Calculated properties

SrSi7P10 [P1] by r2SCAN meta-GGA -> hole mass (at 33° from c) 0.70 m_e, hole mass (at 8° from the normal to the bc plane) 1.5 m_e, hole mass (at 35° from the normal to the ac plane) 4.9 m_e
Cu2MgI4 [P-42m] by r²SCAN+rVV10 -> hole mass (in the ab plane) 1.3 m_e, hole mass (along c) 2.3 m_e
Bi5Nb3O15 [Pnc2] by r²SCAN+rVV10 -> hole mass (along b) 4.1 m_e, hole mass (along c) 5.2 m_e
Ca5Cu2Ir2O12 [P1] by r2SCAN meta-GGA -> hole mass (at 13° from [111]) 1.4 m_e, hole mass (at 23° from b) 3.8 m_e, hole mass (at 7° from [10−1]) 12 m_e
Ba3U2VO9 [P-3m1] by r²SCAN+U -> hole mass (in the ab plane) 4.9 m_e
SnS2 [R-3m] by r²SCAN+rVV10 -> hole mass (in the ab plane) 3.8 m_e, hole mass (along c) 0.57 m_e
BaVOF4 [Pca21] by r²SCAN+U -> hole mass (along c) 48 m_e
C24H32CuN4O6 [P-1] by r²SCAN+rVV10 -> hole mass (at 10° from [1−10]) 14 m_e, hole mass (at 13° from c) 16 m_e